Task: estimate the RPBE on rescaled r2SCAN geometries result for the substitutional-interstitial Ru-H pair (Ru on the Cu site) in Cu (space group Fm-3m, No. 225) (108-site supercell) (remark: not checked against measurements).
Answer: binding energy Eb in the most energetically favorable arrangement identified (positive values indicate attraction) 0.349 eV

Task: estimate the B2GP-PLYP-D3(BJ)//ωB97X-D3(BJ) result for the gas-phase dissociative ionization e⁻ + SnCl2(NHMe2) → SnCl2 + HNMe2⁺ + 2 e⁻ (remark: not checked against measurements).
Answer: 0 K thermochemical threshold energy 9.38 eV

Task: estimate the PBEsol (partly with r2SCAN force constants) + T-matrix and Boltzmann transport result for a Be_Si center in Si (charge -2, no free-carrier scattering, 1e20 defects/cm³, 300 K, relaxation-time approximation) (remark: the same calculation in r2SCAN missed its lab check on dopants that give free carriers).
Answer: frequency below which phonons contribute 50% of κL 2.1 THz and phonon mean free path ℓ at which the normalised accumulated κ is 50% 810 nm

Task: estimate the HSE06 result for diffusion of interstitial manganese in ZnO (path: the lowest for long-range travel, charge +2) (remark: a rival form or path lies close; not checked against measurements).
Answer: pressure derivative of the migration barrier, dE_m/dP 1.7 Å³

Q: What does RPBE//rev-vdW-DF2 give for the reaction cyclo[C(CH2CH3)(SiI3)CHCHCHCH]* → cyclo[C(CH2CH3)(SiI2)CHCHCHCH]* + I* on Si-terminated NiSi2(111) (remark: not checked against measurements)?
A: The reaction energy relative to isolated adsorbed species, without coadsorbate interactions is -0.84 eV.

Q: What does B3LYP-D4/C-PCM give for the first transition state in the aqueous oxidation of the Si-Si bond of SiH2(OH)-SiH(SiH3)2 (a cluster model of silicon) by H2O2 (3 further explicit waters, etchant at 1 mol/L, multistep oxidation; at this point: Si-O forms and H transfer)?
A: The d(Si–Si) for the bond to the leaving group is 2.362 Å, the magnitude of the imaginary frequency ν‡ is 246 cm^-1, the forming Si–O bond distance is 1.975 Å and the ∠(forming bond, bond to LG) is 86 degrees.

Q: What does transition-state theory on r2SCAN+rVV10 give for Mo(CO)6 adsorbed on a full inhibitor layer of pivalic acid (bound by tBuCOOH + NH2* → C5H9O2* + NH3; 3.4 per nm²) on NH2/NH-terminated amorphous Si3N4 (4.3 NH2/nm², 4.3 NH/nm²) (1.16 nm² cell, gas at 10 Pa) (remark: not checked against measurements; one patch of a glass that a learned potential made; the slab has a lower form; with estimated vibrations)?
A: The log10 of the equilibrium fractional coverage of the molecular (non-dissociated) precursor state at 250 °C, ignoring its reactions is -9.8.

Q: What does optB88-vdW//rev-vdW-DF2 give for the reaction cyclo[C(CH(CH)(CH2))CCHC(CH3)(O)CCH]* → CH3C(O)CCHC(CCH)CH(CH)CH2* on Ru(10-15) (remark: the same calculation in rev-vdW-DF2 missed its lab check)?
A: The transition-state energy relative to the adsorbed reactant is 1.03 eV.

Q: What does RPBE on r2SCAN+rVV10 geometries give for Sr adatom on free-standing graphene with a divacancy (remark: the same calculation in r2SCAN+rVV10 missed its lab check)?
A: The binding energy at the most stable site, relative to the free atom (positive = bound) is 2.25 eV, the saddle-point energy for passing through, measured from the free-atom limit is 2.52 eV, the relative energy of the deepest site (zero: adatom on pristine sheet) is -1.89 eV and the energy of the penetration transition state referenced to the adatom on the pristine sheet is 2.89 eV.

Task: estimate the HSE06 on r2SCAN+rVV10 geometries result for an unsupported 6-cation-layer HfO2 (001) slab cleaved from the monoclinic P21/c phase (at -3% biaxial strain, bare) (remark: not checked against measurements; the k-mesh can miss a band edge).
Answer: E_vac − E_VBM averaged over both surfaces 8.46 eV, mean of the top- and bottom-surface EAs 3.00 eV and calculated electronic band gap (counting any surface states) 5.46 eV

Q: What does r2SCAN ΔSCF on r2SCAN+rVV10 geometries give for a surface Ni atom (bonded to 4 Si, and to Mo of the adsorbate; 0.1 Å below the adsorbate-free surface's top heavy atom) beside reacted MoF6 (split into F4Mo (on Ni and Si) and 2 × F (on Si)) on bare NiSi(010), in the setting Pnma, whose b is the shortest axis (coverage 0.89 per nm²) (remark: its lab check passed, but had no case like this; the thin slab distorts; the surface is metastable, as it has a lower form; its calibration, in a metal, may not carry over; other products may be lower)?
A: The binding energy of the Ni 2p3/2 photoemission line (zero at the Fermi level, calibrated using one measured line) is 852.89 eV.

Q: What does binary-encounter-Bethe (BEB) theory on Hartree-Fock orbitals with an ωB97M-V threshold give for gaseous Bi(SH)2 (name: bis(sulfanyl)bismuth) (remark: not checked against measurements)?
A: The total electron ionization cross section at 8 eV is 0.0550 Å², the total electron ionization cross section at 10 eV is 0.473 Å², the total electron ionization cross section at 12 eV is 1.68 Å², the total electron ionization cross section at 15 eV is 3.93 Å², the total electron ionization cross section at 20 eV is 7.20 Å² and the total electron ionization cross section at 30 eV is 10.9 Å².

Q: What does r2SCAN+rVV10 give for an O dangling bond (back-bonded to two Al atoms) with added H near the amorphous Al2O3/monolayer MoS2 interface (2.1 Å into the amorphous Al2O3 from interface 2) (remark: one site in one model; this method missed its lab check)?
A: The d(O-H), q = 0 is 0.975 Å, the harmonic wavenumber of the O-H stretching vibration for charge state 0 is 3498 cm^-1, the anharmonic O–H stretching frequency, charge state 0 is 3227 cm^-1, the harmonic O-D stretching-mode wavenumber in the 0 charge state is 2547 cm^-1 and the anharmonic stretch wavenumber of the O-D bond, charge 0 is 2404 cm^-1.

Q: What does RPBE//rev-vdW-DF2 give for *CF2 → *CF + *F over W(110) (remark: no saddle, as the path falls straight to the products; the top lies below the separated reactants or products)?
A: The barrier along the proposed path, relative to the adsorbed reactant is -0.11 eV.

Q: What does rev-vdW-DF2//r2SCAN+rVV10 give for the etch step CH2F2(g) → CH2F (on 1 O and 1 Sr) + F (on 2 Sr) (CH2F2 breaking its C-F bond) on clean SrO-terminated (001) surface of tetragonal SrTiO3 (1.21 nm² cell) (remark: not checked against measurements)?
A: The ΔE‡ relative to the adsorbed state is 1.74 eV, the energy of the transition state relative to the isolated reactants is 1.27 eV and the Eb,rev is 3.54 eV.

Task: estimate the optB88-vdW//rev-vdW-DF2 result for the reaction step from IrCl3* and BH2* to IrCl2* and BH2Cl* on the Ir(111) facet (remark: this method puts whole depositions too far uphill; a bond is so stretched that an adsorbate may be little more than its pieces).
Answer: reaction energy relative to isolated adsorbed species, without coadsorbate interactions -0.18 eV

Q: What does PBE0-D3(BJ)//ωB97X-D3(BJ) give for gaseous [TaF5]2 (name: tantalum pentafluoride dimer) (remark: not checked against measurements)?
A: The vertical ionization potential is 14.31 eV, the IP_ad is 12.84 eV, the electron affinity (vertical) is 1.50 eV, the EA_adiab is 1.92 eV and the vertical detachment energy (VDE) of the anion is 3.11 eV.

Task: estimate the PW6B95-D3(BJ)//ωB97X-D3(BJ) result for the reactant complex of the gas-phase protolysis AlH(CH3)2 + H2O2 → Al(CH3)2(OOH) + H2 (singlet) (remark: not checked against measurements).
Answer: relative enthalpy ΔH at 298 K (isolated reactants taken as zero) -72.9 kJ/mol

Q: What does rev-vdW-DF2 give for adsorbed SiH3SiH2 on Co/Si-terminated CoSi2(110) (remark: a bond is so stretched that an adsorbate may be little more than its pieces)?
A: The net Bader charge of the adsorbate is -0.01 e, the work function change upon adsorption at one adsorbate per 1.21 nm² is -0.04 eV and the wavenumber of the stiffest harmonic adsorbate mode is 2085 cm^-1.

Q: What does ωB97M-V/SMD//B3LYP-D4 with 12 explicit outer waters plus a DLPNO-CCSD(T) correction found without them give for the aqueous equilibrium [Zr(OH)4(H2O)2] + NCS⁻ + H⁺ ⇌ [Zr(NCS)(OH)3(H2O)2] + H2O (ligand, in any protonation state: thiocyanate) (remark: not checked against measurements, and ωB97M-V/SMD's mean absolute error on binding constants is 1.8 log units)?
A: The log K at 25 °C is 5.2.

Task: estimate the r2SCAN+rVV10 result for (Mg, Ta) co-doped layered hexagonal AlN with 16.7% Mg and 8.33% Ta on the cation sites, layers held flat (clamped to the wurtzite phase's (0001) plane at -1% biaxial strain, one quasi-random Al36Mg8Ta4N48 cell) (remark: not checked against measurements).
Answer: total energy difference with respect to the wurtzite-phase film 393.5 meV per formula unit

Q: What does LDA give for cubic rocksalt (B1) Al0.67Sc0.33N with 8.33% lutetium substitution on the cation sublattice (stress-free, one quasi-random Al28Sc16Lu4N48 cell) (remark: not checked against measurements)?
A: The a-axis length is 4.241 Å.

Task: estimate the rev-vdW-DF2//r2SCAN+rVV10 result for the etch step *AuCl + *Cl → AuCl2(g) (the Au is an adatom, and takes Cl from the terrace) on (111) surface of gold carrying 5.2 Cl per nm² on the terrace (1.16 nm² cell) (remark: not checked against measurements).
Answer: ΔE_rxn (to adsorbed products) -0.76 eV

Task: estimate the r2SCAN+rVV10 with HSE06 band edges result for an As_i center in 3R-MoS2 (space group R3m, No. 160) (remark: a lower state may be missing; a charge may not be stable; a further charge may be stable).
Answer: most positive stable charge state 3 e

Task: estimate the binary-encounter-Bethe (BEB) theory on Hartree-Fock orbitals with an ωB97M-V threshold result for gaseous Fe(CO)4(SMe2) (name: tetracarbonyl(dimethyl sulfide)iron) (remark: not checked against measurements; its ionization threshold is unsure; Hartree-Fock's electronic state may differ from DFT's).
Answer: total electron ionization cross section at 50 eV 18.5 Å², total electron ionization cross section at 70 eV 20.8 Å², total electron ionization cross section at 100 eV 21.4 Å², total electron ionization cross section at 200 eV 18.4 Å², total electron ionization cross section at 500 eV 11.6 Å² and total electron ionization cross section at 1000 eV 7.23 Å²

Q: What does r2SCAN give for an O atom (bonded to 2 Ga and 1 Zn; 3.32 Å from the defect) at an O vacancy holding two H (charge +2; as one H on metal and a hydroxyl; the missing O was bonded to 2 In and 2 Ga; nearest metals Ga at 1.8 Å, In at 2.0 Å, Ga at 2.4 Å, In at 2.6 Å and In at 3.7 Å) in amorphous InGaZnO4 (cooled at 270 K/ps) (remark: not checked against measurements; a learned potential made the glass; without the cell's charged background, about 0.2 eV higher per unit of positive charge; with the core hole its sign may differ)?
A: The initial-state O 1s core-level binding energy shift relative to the O average in the defect-free film is -0.17 eV and the O 1s BE shift (initial state only, same atom, defective minus pristine) is 0.14 eV.

Task: estimate the r2SCAN result for nickel diffusion via vacancies in TaSi2 (space group P6222, No. 180) (on Ta's site, paired with a vacancy of Ta) (remark: not checked against measurements).
Answer: solute–vacancy binding energy (positive = attractive) 0.10 eV

Task: estimate the r2SCAN result for the hcp Ru(0001) / 7.2 F atoms per nm² / CsCl-type RuAl(110) junction (listed from the bottom up, matched at 15:8 surface cells, strained by up to 2%, close-packed rows parallel) (remark: this method missed its lab check; an idealized interface; the parted faces rebuild; a lower structure may exist).
Answer: W_sep at the weakest cut 2.65 J m⁻²

Task: estimate the HSE06 ΔSCF on r2SCAN+rVV10 geometries result for an O atom (in Cl3H2HfO2Y; bonded to Hf and Y) of the adsorbed product of the step Y-O-H* + HfCl4 → Y-O-HfCl3* + HCl (earlier: YCp3 binds at O-H and loses Cp as CpH, then H2O replaces the grafted group's Cp with OH, releasing CpH (twice)) on (101) surface of α-cristobalite SiO2 with a single-silanol density of 4.9 nm⁻² (coverage 0.61 per nm²) (remark: not checked against measurements; one OH had gained or lost an atom beforehand, which the equation doesn't show; the product may have lower forms).
Answer: O 1s core-level shift with respect to O bound to 2 H atoms in gaseous H2O -3.74 eV

Q: What does r2SCAN give for a Ga atom (bonded to 5 O at 1.87 to 2.11 Å) in a-InGaZnO (In:Ga:Zn = 1:4:1) (defect-free, quenched sample 2) (remark: such values missed their lab check; a learned potential made the glass)?
A: The ⁷¹Ga quadrupole coupling C_Q (eQV_zz/h) is -14.4 MHz and the electric-field-gradient (EFG) asymmetry η is 0.59.

Task: estimate the HSE06 on r2SCAN geometries result for an In atom (neighbours O at 2.07, 2.11, 2.15 and 2.22 Å; nearest metal In at 3.12 Å; 2.15 Å from the defect) with the most spin in its sphere at an O vacancy (charge +1; the missing O was bonded to 2 In and 2 Zn; nearest metals In at 2.1 Å, Zn at 2.2 Å, In at 2.3 Å, Zn at 2.5 Å and Zn at 3.5 Å) in amorphous In-Ga-Zn oxide (In:Ga:Zn = 2:1:1) (remark: a learned potential made the glass; it may ionize in a larger cell; this form is never the stable one in HSE06).
Answer: s-projected atomic spin population (PAW sphere) 0.064 electrons, np↑ − np↓ within the atomic PAW sphere 0.035 electrons and d spin density integrated over the atom's PAW sphere 0.012 electrons

Q: What does r2SCAN give for the 90° partial dislocation of Shockley type in InAs (space group F-43m, No. 216) (Burgers vector 1/6⟨112⟩, line along ⟨110⟩, glide plane (111), core structure: glide set, with the single-period reconstruction, dipole array with cores 21 Å apart) (remark: not checked against measurements)?
A: The min. bond angle (As core) is 97 degrees, the θ_max at the As core is 132 degrees, the minimum relative change in atomic Voronoi volume at the As core, relative to bulk is -5.7 % and the upper limit of the per-atom Voronoi volume change with respect to the perfect crystal, As core is 4.8 %.